| Formula | Space group | Method | Remark | E_form [eV per atom] |
|---|---|---|---|---|
| Au1 Ga1 Mg1 Y1 | F-43m | r2SCAN+D3(BJ) | - | -0.69 |
| Ga1 In1 Se4 Zn1 | I-4 | MACE-MPA-0 (machine-learned potential) | - | -0.63 |
| Ag1 Zn1 Zr2 | P4/mmm | mBEEF | - | -0.19 |
| Al1 La1 Zn1 | Imm2 | vdW-DF3-opt1 | doubtful: it includes the strain energy of another functional's geometry | -0.45 |
| As1 Mg2 P3 Sn2 | C2 | r²SCAN | - | -0.41 |
| Hf1 Ni1 Y1 | P4/nmm | HSE | - | -0.33 |
| Ga1 O3 Sc1 | Pcca | WC | doubtful: it includes the strain energy of another functional's geometry | -2.63 |
| Pd1 Zn2 Zr3 | P4mm | r²SCAN | - | -0.39 |
| Rb1 S2 Tl1 | P-6m2 | HSE | - | -0.64 |
| In2 P2 Sr1 | R-3m | HSE | doubtful: it includes the strain energy of another functional's geometry | -0.70 |
| H2 I4 Na1 Rb1 | I222 | r²SCAN | - | -0.90 |
| Ba1 Ge1 O6 Te1 | P-6c2 | GGA-PBEsol | - | -1.88 |
| Li1 N1 Sr1 | P4_2/mmc | LDA | doubtful: it includes the strain energy of another functional's geometry | -0.74 |
| Br6 Ni1 Pd1 | R-3 | GGA-PBEsol | not the ground state; doubtful | -0.38 |
| Hf1 O8 Zn6 | Fm-3m | LDA | doubtful: it includes the strain energy of another functional's geometry | -1.90 |
| YCoSi | P4/nmm | GGA-PBEsol | - | -0.82 |